First-principles data

## quartz (SiO2) (space group P3221), interstitial Li neighboring Ge replacing Si (Li_i–Ge_Si), charge 0, spin 1/2, about C1 symmetry, nucleus: Li with 4 O at 1.83 to 2.00 Å and 1 Si at 2.58 Å, part of the defect, 2.75 Å from the atom with the most spin
DD-PBE0 on HSE06 geometries results
remark: this charge is never the stable one
a_iso(⁷Li): 0.02 MHz
lithium-7 axial hyperfine parameter (A∥ − a_iso)/2: 1.09 MHz
e²qQ/h for ⁷Li: -0.15 MHz
integrated spin magnetization in the atom's Voronoi volume: 0.002 electrons